Calculated properties

Compound  Space group  Functional  Remark  Result
orthorhombic bismuth metasilicate  No. 36  r²SCAN+rVV10  -  shear modulus 53 GPa; Young modulus 133 GPa
α-Ga4GeO8  -  DFT (r2SCAN)  no self-trapped carrier was found  self-trapping energy EST for electrons 0.00 eV; electron self-trapping energy at a metal or metalloid site 0.00 eV